Computed values

Calculations on the gas-phase protolysis Sn(OH)Cl3 + H2O → Sn(OH)2Cl2 + HCl with ωB97X-D3(BJ) yield a distance between the newly bonded Sn and O atoms in the first product of 1.93 angstrom, a Mayer bond order of the first product's new tin–oxygen bond of 1.03, a q_Hirshfeld(Sn) in product 1 of 0.70 e, an interatomic distance R(H-Cl) of the newly created bond in the second product of 1.28 angstrom and a Mayer bond index for the H-Cl bond formed in the second product of 0.99.